Calculated properties

Pt3S2Se2Te2 in Cm, (010) surface, 5.8 Å film
functional: DFT (PBEsol)
specific surface energy: 0.91 J m⁻²

rhombohedral trinickel diselenide, (0001) surface, t_film = 19.0 Å
functional: MACE-MPA-0 (machine-learned potential)
specific surface energy: 1.00 J m⁻²

Sc₆AsS₅ in #12, (010) surface, t_film = 11.0 Å
functional: DFT (PBEsol)
specific surface energy: 1.15 J m⁻²

PtRhLa₂P₂ in #187, (112̄0) surface, t_film = 4.1 Å
functional: r2SCAN+D3(BJ)
specific surface energy: 1.59 J m⁻²

Cu3In in I4/mmm, (100) surface, 7.6 Å film
functional: DFT (r2SCAN)
specific surface energy: 1.32 J m⁻²

HgRbSbSe₃ in #14, (001) surface, t_film = 12.6 Å
functional: PBEsol+D3
remark: doubtful: it includes the strain energy of another functional's geometry
specific surface energy: 0.56 J m⁻²

Pb₂AgClBr₄ in #12, (100) surface, t_film = 5.9 Å
functional: DFT (PBEsol)
specific surface energy: 0.29 J m⁻²

Au₄PtY₅ in #123, (110) surface, t_film = 7.5 Å
functional: vdW-DF3-opt2
remark: doubtful: it includes the strain energy of another functional's geometry
specific surface energy: 1.21 J m⁻²

ZnAg₂Mg in #225, (110) surface, t_film = 11.3 Å
functional: DFT (PBEsol)
specific surface energy: 1.02 J m⁻²

AlNb₂Ta in #123, (110) surface, t_film = 9.5 Å
functional: DFT (r2SCAN)
specific surface energy: 2.28 J m⁻²

InZn₂Sb₂ in #164, (112̄0) surface, t_film = 4.3 Å
functional: r2SCAN+SOC
remark: doubtful: it includes the strain energy of another functional's geometry
specific surface energy: 0.37 J m⁻²

WSiC₂ in #160, (112̄0) surface, t_film = 7.7 Å
functional: DFT-LDA
remark: doubtful: it includes the strain energy of another functional's geometry
specific surface energy: 2.41 J m⁻²

AlCuTi₂ in #11, (001) surface, t_film = 22.5 Å
functional: WC
remark: doubtful: it includes the strain energy of another functional's geometry
specific surface energy: 2.54 J m⁻²

WRh3 in Pmmn, (100) surface, 10.8 Å film
functional: DFT-LDA
remark: doubtful: it includes the strain energy of another functional's geometry
specific surface energy: 2.99 J m⁻²

ZnMg₄Se₅ in #119, (100) surface, t_film = 4.1 Å
functional: hybrid DFT (HSE06)
specific surface energy: 0.38 J m⁻²

Ni₅PdFe₄ in #47, (110) surface, t_film = 8.2 Å
functional: EAM (force field)
specific surface energy: 1.53 J m⁻²

LiSb3O4Cl2 in Amm2, (110) surface, 7.5 Å film
functional: DFT (PBEsol)
specific surface energy: 0.42 J m⁻²

Hg₂NaKBr₆ in #148, (112̄0) surface, t_film = 3.6 Å
functional: hybrid DFT (HSE06)
specific surface energy: 0.05 J m⁻²

Zr2AgAl in I4/mmm, (100) surface, 8.6 Å film
functional: MACE-MPA-0 (machine-learned potential)
specific surface energy: 1.52 J m⁻²

BaPt2GeBi in P21/m, (100) surface, 19.1 Å film
functional: DFT (r2SCAN)
specific surface energy: 0.63 J m⁻²

Ir₃Y in #12, (100) surface, t_film = 12.9 Å
functional: DFT (PBEsol)
specific surface energy: 2.24 J m⁻²

Co₅Fe in #65, (010) surface, t_film = 21.0 Å
functional: DFT (r2SCAN)
specific surface energy: 2.54 J m⁻²

AlAgAu₂ in #123, (110) surface, t_film = 6.6 Å
functional: DFT (r2SCAN)
specific surface energy: 0.95 J m⁻²

Al₃InPAs₃ in #156, (112̄0) surface, t_film = 6.1 Å
functional: DFT (r2SCAN)
specific surface energy: 0.74 J m⁻²

GaPd₂Ba in #59, (010) surface, t_film = 13.9 Å
functional: optPBE-vdW
remark: doubtful: it includes the strain energy of another functional's geometry
specific surface energy: 0.98 J m⁻²

Ru₄Nb₃Ta in #123, (110) surface, t_film = 10.7 Å
functional: DFT (r2SCAN)
specific surface energy: 2.45 J m⁻²

SnAg in #87, (100) surface, t_film = 15.9 Å
functional: DFT (r2SCAN)
specific surface energy: 0.58 J m⁻²

Cd₂Mg₂S₃Te in #156, (112̄0) surface, t_film = 10.5 Å
functional: PET-OMat-S (machine-learned potential)
specific surface energy: 0.26 J m⁻²

Au₃Zr₂Mg in #123, (101) surface, t_film = 11.9 Å
functional: DFT (r2SCAN)
specific surface energy: 1.58 J m⁻²

CuAsSe in #62, (100) surface, t_film = 11.6 Å
functional: DFT (r2SCAN)
specific surface energy: 0.38 J m⁻²

VCaGe₃ in #194, (112̄0) surface, t_film = 12.3 Å
functional: DFT (PBEsol)
specific surface energy: 1.39 J m⁻²

AgK₄Cl₅ in #79, (100) surface, t_film = 19.1 Å
functional: DFT (PBEsol)
remark: doubtful: this method may have relaxed the cell to another structure than the given one
specific surface energy: 0.16 J m⁻²